Calculated properties

compound; symmetry; theory; result
ordered Cd0.25Zn0.75Se0.5Te0.5; P-4m2; MACE-MPA-0 (machine-learned potential); elastic stiffness coefficient c44 24.94 GPa
PtAg3; Pm-3m; r2SCAN; "elastic stiffness coefficient c44 54.67 GPa; Poisson's ratio (Hill) 0.377; longitudinal sound velocity vl (polycrystalline) 3.783 km s⁻¹; aggregate shear-wave velocity VS 1.683 km s⁻¹; elastic Debye temperature θD 221.6 K"